First-principles data

r2SCAN+rVV10 predicts that (La, N) co-substituted perovskite BaZrO3 (1 La on Ba sites and 1 N on O sites per 8 formula units) (most stable configuration found, fully relaxed cell, C2 symmetry) (remark: not checked against measurements) has a N character of the VBM of 0.46, an O character of the VBM of 0.40, a Zr character of the VBM of 0.12, a relative contribution of Zr orbitals to the CB edge of 0.86, a relative contribution of O orbitals to the CB edge of 0.06 and a relative contribution of Ba orbitals to the CB edge of 0.05.